Relaxed structures from a DFT study of these cases:
- bulk wurtzite ZnO; stress-free
- bulk rock-salt HfN; stress-free
- a shorted capacitor of wurtzite ZnO (0001) between N-ended HfN(111) electrodes; 8 cation planes thick, rock-salt HfN strained to fit the film, abrupt single-domain model

They can include metastable forms, forms that only their symmetry keeps from distorting, and reference structures, such as a clean host or a free molecule. Many lattices were held, and may come from another functional. Learned potentials proposed many of the starting structures, and made any amorphous part.

A periodic stack of film and electrode (5 Hf, 6 N, 8 O and 8 Zn atoms), relaxed in r2SCAN+rVV10 with its third lattice vector free:
27
Lattice="3.2273 0 0 -1.6136 2.7949 0 1.5939 0.9301 35.3993" pbc="T T T"
O 1.62 2.813 1.912
Zn 1.62 0.952 2.606
O 1.627 0.94 4.553
Zn 1.628 2.804 5.213
O 1.627 2.804 7.17
Zn 1.628 0.94 7.813
O 1.615 0.94 9.775
Zn 1.615 2.804 10.412
O 1.606 2.811 12.378
Zn 1.606 0.947 13.013
O 1.599 0.956 14.981
Zn 1.599 2.82 15.615
O 1.598 2.816 17.583
Zn 1.597 0.954 18.242
N 1.6 0.929 20.249
Hf 3.205 1.862 21.181
N 1.608 2.79 22.605
Hf 1.588 0.925 23.932
N 3.215 1.859 25.204
Hf 1.621 2.793 26.463
N 1.593 0.928 27.733
Hf 3.217 1.86 29.276
N 1.6 2.791 30.073
N 3.207 1.861 32.066
Hf 1.603 2.794 32.523
O 1.605 2.799 34.642
Zn 1.606 0.936 35.386
